Calculated properties

1. HI(ads) → H(ads) + I(ads) on Mo(110) at 6.2 nm⁻² Br precoverage, supercell area of 1.12 nm²: harmonic transition-state theory on rev-vdW-DF2 (remark: this method missed its lab check on clean surfaces' barriers; any barrier to entering the layer is left out; the saddle is mainly another motion than the bond's breaking) log10 of the reaction probability per collision from the gas (300 °C, if the layer doesn't block it) 0.0
2. the reaction (CH3)2NNH2* → N(CH3)2* + NH2* on Ru(0001) precovered with 5.9 CH3 per nm², 1.02 nm² cell: harmonic transition-state theory on r2SCAN+rVV10//rev-vdW-DF2 (remark: the same calculation in rev-vdW-DF2 missed its lab check on clean surfaces' barriers; any barrier to entering the layer is left out; may be too fast, as any rise to the separated fragments isn't counted) log10 of the reaction probability per collision from the gas (300 °C, if the layer doesn't block it) -1.1
3. (CH3)2NNH2* dissociation into N(CH3)2* and NH2* on Ir(111) with 2.9 preadsorbed PF3 per nm², supercell area of 1.03 nm²: harmonic transition-state theory on optB88-vdW//rev-vdW-DF2 (remark: the same calculation in rev-vdW-DF2 missed its lab check on clean surfaces' barriers; any barrier to entering the layer is left out; may be too fast, as any rise to the separated fragments isn't counted) log10 of the reaction probability per collision from the gas (300 °C, if the layer doesn't block it) 0.0
4. the reaction Rh(hfac)(CO)2* → Rh(CO)2* + hfac* on Rh(111) precovered with 23.5 B per nm², 1.57 nm² cell, hfac: hexafluoroacetylacetonate: harmonic transition-state theory on r2SCAN+rVV10//rev-vdW-DF2 (remark: the same calculation in rev-vdW-DF2 missed its lab check on clean surfaces' barriers; the layer has a lower arrangement that the search missed; the saddle has no imaginary mode on a rigid slab; the surface itself rearranges; the search may have missed a lower arrangement of the layer; DFT didn't follow the whole path; an earlier saddle may be higher; the slab's lower magnetic state isn't used; may be too fast, as any rise to the separated fragments isn't counted) log10 of the reaction probability per collision from the gas (300 °C) 0.0